Measurements on unstrained CdS (cubic, F-43m) find a density of 4.82 g/cm³.
Task: estimate the r2SCAN meta-GGA result for zinc-blende CdS (uniaxially strained by -1% along [001]).
Answer: mass per unit volume 4.732 g/cm³, average nearest-neighbor distance 2.544 angstrom, shortest bond length from Cd to its first coordination sphere 2.544 angstrom, distance from Cd to its farthest first-shell neighbor 2.544 angstrom and mean transverse strain ε$_{trans}$ 0.427 %